Calculated properties

Calculations on the (101) surface of Ba3SiO5 in I4/mcm with r²SCAN yield a surface energy of 0.80 J/m².
Calculations on Pt3RuS4O16 in No. 2 with r²SCAN yield a mean atomic volume of 14.5 A^3/atom.